{"formula": "trigonal GaAl2N3", "sg": "P3m1", "case": "+0.75% biaxial strain in the (10-10) plane", "xc": "GLLB-SC", "electron effective mass [m₀]": 0.27}
{"formula": "orthorhombic Mg2ZnO3", "sg": "Immm", "case": "+1.5% biaxial strain in the (001) plane", "xc": "DFT (PBEsol)", "electron effective mass [m₀]": 0.29}
{"formula": "trigonal PbMgSSe", "sg": "P3m1", "xc": "PBE+D3(BJ)", "electron effective mass [m₀]": 0.23}
{"formula": "monoclinic ordered YIn1.5Al0.5N3", "sg": "Cm", "case": "on the lattice of Y2Sc3AlN6", "xc": "DFT (PBEsol)", "electron effective mass [m₀]": 0.12}
{"formula": "tetragonal ordered Hf0.5Zr0.5O2", "sg": "P-4m2", "case": "+1% uniaxial strain along [001]", "xc": "DFT (PBEsol)", "electron effective mass [m₀]": 0.85}
{"formula": "MgScS2I", "sg": "I-4m2", "xc": "DFT (PBEsol)", "electron effective mass [m₀]": 0.95}
{"formula": "orthorhombic BaSr2Ti3O9", "sg": "Cmmm", "xc": "WC", "electron effective mass [m₀]": 0.54}
{"formula": "tetragonal MgGe3O4", "sg": "P4mm", "xc": "DFT-LDA", "electron effective mass [m₀]": 0.42}
{"formula": "antifluorite Li2Te", "xc": "MS2", "electron effective mass [m₀]": 0.36}
{"formula": "In8TeSSe6", "sg": "Cm", "xc": "r2SCAN+D3(BJ)", "electron effective mass [m₀]": 0.12}
{"formula": "monoclinic ordered Sn0.25Si0.75O2", "sg": "C2", "xc": "DFT-LDA", "electron effective mass [m₀]": 0.64}
{"formula": "NaAg7O4", "sg": "R-3m", "case": "on the lattice of CuAg7O4", "xc": "r2SCAN meta-GGA", "electron effective mass [m₀]": 0.86}
{"formula": "rhombohedral Pb7S4Se3", "sg": "R3m", "xc": "DFT (PBE)", "remark": "doubtful", "electron effective mass [m₀]": 0.15}
{"formula": "hexagonal InGa2N3", "sg": "P6_3mc", "case": "-1.5% biaxial strain in the (0001) plane", "xc": "PBE+D3", "electron effective mass [m₀]": 0.08}
{"formula": "In5GaSe6", "case": "ultrathin sheet", "xc": "r2SCAN meta-GGA", "electron effective mass [m₀]": 0.19}
{"formula": "trigonal Pb2CaI6", "sg": "P3m1", "case": "+1.5% biaxial strain in the (0001) plane", "xc": "PBE+D3(BJ)", "electron effective mass [m₀]": 0.36}
{"formula": "rhombohedral ordered ZnSn0.5Ge0.5O3", "sg": "R3", "xc": "DFT (PBEsol)", "electron effective mass [m₀]": 0.20}
{"formula": "CuGaTi2O6", "sg": "R3", "xc": "DFT (PBE)", "remark": "doubtful", "electron effective mass [m₀]": 2.94}
{"formula": "triclinic LuAgNb4O12", "sg": "P-1", "xc": "vdW-DF-C09", "electron effective mass [m₀]": 1.80}
{"formula": "α-Si3N4", "sg": "P31c", "case": "+1% biaxial strain in the (0001) plane, other dimensions held", "xc": "PBE+D3(BJ)", "electron effective mass [m₀]": 0.74, "observed": "Si3N4 (amorphous): electron mass = 0.5 m_e (film, approximate value)"}
{"formula": "GeSi2N4", "sg": "Cc", "case": "+1% uniaxial strain along [010]", "xc": "GFN1-xTB (tight binding)", "electron effective mass [m₀]": 0.68}
{"formula": "trigonal ordered ZrS0.5Se1.5", "sg": "P-3m1", "case": "P-3m1 order with 25% unlike pairs", "xc": "optB88-vdW", "remark": "doubtful: the gap is so narrow that the bands may be inverted", "electron effective mass [m₀]": 0.49}
{"formula": "Rh2O3(II)-type In2O3", "case": "+0.5% biaxial strain in the (001) plane", "xc": "SCAN", "electron effective mass [m₀]": 0.16, "observed": "unstrained In2O3 (Ia-3): electron mass = 0.3 m_e (density-of-states)"}
{"formula": "In3Ga5Se8", "case": "sheet", "xc": "DFT-LDA", "electron effective mass [m₀]": 0.15}